Calculations on Lu on Hf's site next to Zr on Hf's site in monoclinic HfO2 (P21/c) (charge +1, spin 1, about C1 symmetry, nucleus: O with 3 Hf at 2.04 to 2.17 Å, 2.61 Å from the atom with the most spin) with r²SCAN on HSE06 geometries (remark: in a test radical the isotropic part was over 25% off the all-electron value) yield an isotropic ¹⁷O hyperfine coupling a of -11.4 MHz and an axial ¹⁷O hyperfine coupling b (A∥ = a + 2b) of -11.2 MHz. Calculations on a defect pair of Mg incorporated on the Al sublattice and F incorporated on the O sublattice in α-Al$_{2}$O$_{3}$ (R$\bar{3}$c, #167) (charge +1, spin 1/2, about C1 symmetry, nucleus: O with 4 Al at 1.87 to 2.03 Å, 2.49 Å from the atom with the most spin) with PBEsol on HSE06 geometries (remark: HSE06, which gave the structure, may spread the hole too far) yield an isotropic ¹⁷O hyperfine coupling a of -8.62 MHz, an axial ¹⁷O hyperfine coupling b (A∥ = a + 2b) of -24.5 MHz, a quadrupole coupling eQVzz/h of ¹⁷O of -1.19 MHz and a net spin on the atom (in its Voronoi cell) of 0.152 electrons. With PBEsol on HSE06 geometries, we obtain for Os incorporated on the Zr sublattice in baddeleyite (ZrO$_{2}$) (charge -3, spin 1/2, about C1 symmetry, nucleus: O with 1 Os at 1.97 Å and 2 Zr at 2.00 to 2.12 Å, 1.97 Å from the atom with the most spin) (remark: this charge is never the stable one) an isotropic ¹⁷O hyperfine coupling a of -0.87 MHz, an axial ¹⁷O hyperfine coupling b (A∥ = a + 2b) of -11.5 MHz, a quadrupole coupling eQVzz/h of ¹⁷O of -2.18 MHz and a net spin on the atom (in its Voronoi cell) of 0.086 electrons.